Q: What does r2SCAN+rVV10 give for CoNi3GeSi3 in Pmm2?
A: The near-Fermi-level density of states (DOS, window half-width ≈ 0.4 eV) is 0.213 states/eV per atom.